Simulation summary

the reaction Mo((CH3)3CN)2Cl2* → Mo((CH3)3CN)Cl2* + (CH3)3CN* on Mo(110) precovered with 2.3 (CH3)3CN per nm² (cell cross-section 1.75 nm^2) was studied in harmonic transition-state theory on optB88-vdW//rev-vdW-DF2 (remark: the same calculation in rev-vdW-DF2 missed its lab check on clean surfaces' barriers; it may split as it lands; the barrier may be too high, as the path starts above the reactants' lowest state; may be too fast, as any rise to the separated fragments isn't counted), where its 200 °C forward rate constant, log10(k/s⁻¹) equals -5.2, its 300 °C forward rate constant, log10(k/s⁻¹) equals -2.1 and its 400 °C forward rate constant, log10(k/s⁻¹) equals 0.0. Within harmonic transition-state theory on rev-vdW-DF2, the reaction Rh(cod)(Cp)* → Rh(Cp)* + cod* on Rh(211) precovered with 7.3 CO per nm² (1.78 nm² cell, cod: 1,5-cyclooctadiene) (remark: this method missed its lab check on clean surfaces' barriers; an adsorbate's ring lies on the surface, and has nearly left its metal; the barrier may be far too high, as the path may not begin at the reactant's lowest pose; DFT didn't follow the whole path; may be too fast, as any rise to the separated fragments isn't counted) is found to have a 200 °C forward rate constant, log10(k/s⁻¹) of 1.9, a 300 °C forward rate constant, log10(k/s⁻¹) of 3.9 and a 400 °C forward rate constant, log10(k/s⁻¹) of 5.3. Within harmonic transition-state theory on optB88-vdW//rev-vdW-DF2, the reaction Ir(EtCp)(chd)* + O* → Ir(cyclo[CH2CHCHCHCHCH])(EtCp)* + OH* on Ir(111) precovered with 5.0 O per nm² (1.61 nm² cell, chd: 1,3-cyclohexadiene) (remark: the same calculation in rev-vdW-DF2 missed its lab check on clean surfaces' barriers; an adsorbed state may be short-lived; may be too fast, as any rise to the separated fragments isn't counted) is found to have a lg(kf/s⁻¹) at 200 °C, site-normalised, unit coverages of 2.6, a lg(kf/s⁻¹) at 300 °C, site-normalised, unit coverages of 4.5 and a lg(kf/s⁻¹) at 400 °C, site-normalised, unit coverages of 5.8. Within harmonic transition-state theory on r²SCAN+rVV10//rev-vdW-DF2, Si2H6* → 2 SiH3* on O-precovered Ru(10-15) (8.9 O/nm²) (cell cross-section 1.35 nm^2) (remark: the same calculation in rev-vdW-DF2 missed its lab check on clean surfaces' barriers; it may split as it lands; the layer rearranges into a higher form than its reference, and a lower one may exist; the search may have missed a lower arrangement of the layer) is found to have a 200 °C forward rate constant, log10(k/s⁻¹) of 7.5, a 300 °C forward rate constant, log10(k/s⁻¹) of 8.5 and a 400 °C forward rate constant, log10(k/s⁻¹) of 9.1.